First-principles data

GeCSi₄ (space group C222₁, #20) / PET-OMAD-S (machine-learned potential) / incompressibility 111 GPa